First-principles data

| Compound | Space group | System | Functional | IP [eV] |
|---|---|---|---|---|
| ScBiO₃ (scandium bismuth oxide) | P2₁/c | (001) facet, 3.8 Å thick film | HISS | 7.15 |